Simulation summary

## N on O's site near the interface of amorphous HfO2 on amorphous InGaZn4O7, 4.0 Å into the amorphous InGaZn4O7 from interface 2, at a site bonded to 1 Ga + 2 Zn
HISS results
remark: one site in one model; a metastable level in HSE06; the glass itself may hold the carrier; not converged with the cell's size; the same calculation in HSE06 missed its lab check
transition level above valence band of amorphous InGaZn4O7 (+2/+1): 2.81 eV

## orthorhombic MgZnO2 (Pmc21), Si interstitial, an ordered alloy
DD-RSH-CAM results
remark: this charge state isn't settled
distance from the Si atom to its nearest neighbour, O (charge +4): 1.62 Å
distance from the Si atom to its nearest neighbour, O (charge +3): 1.62 Å
distance from the Si atom to its nearest neighbour, O (charge +2): 1.65 Å
distance from the Si atom to its nearest neighbour, O (charge 0): 1.65 Å

## a-GaZnO (Ga:Zn = 1:2), O atom (neighbours Ga at 1.83 Å (which has 4 O), Zn at 1.99 Å (4 O), Zn at 2.12 Å (4 O), Zn at 2.13 Å (5 O)), defect-free, quenched sample 2, 1 eV broadening, energy scale calibrated to ZnO's measured peak
r2SCAN with a full core hole results
remark: such values missed their lab check; a learned potential made the glass
onset of the O K-edge absorption (where the cross-section reaches 0.25 Mb): 532.14 eV
centroid of the O K-edge absorption (over 528 to 548 eV): 538.67 eV
peak energy of the O K-edge absorption (1st of 3 peaks): 534.1 eV
peak energy of the O K-edge absorption (2nd of 3 peaks): 537.5 eV
peak energy of the O K-edge absorption (3rd of 3 peaks): 543.1 eV

## rhombohedral LaAlO3 (R-3c), Ta on Al's site
DD-RSH-CAM results
remark: spin-orbit coupling matters here, and is left out; less sure for a partly filled d or f shell; r2SCAN misplaces the host's 4f levels; a charge may not be stable; the host's gap may be too wide
transition level above valence band (0/-1): 6.34 eV
transition level below conduction band (0/-1): 0.08 eV